Computed values

| Crystal | Space group | Functional | Result |
|---|---|---|---|
| cesium manganese sulfide Cs₂Mn₃S₄ | No. 72 | r2SCAN+rVV10 | mean phonon frequency (Cs) 63 cm-1; mean phonon frequency (Mn) 174 cm-1; mean phonon frequency (S) 226 cm-1 |
| Ca4Bi2O | I4/mmm | r2SCAN and r2SCAN+rVV10 | electronic permittivity 8.69; ionic permittivity 17.1; refractive index 2.95; birefringence 0.129; reflectance below the gap 0.243; electronic polarisability 31.4 Å³ per formula unit |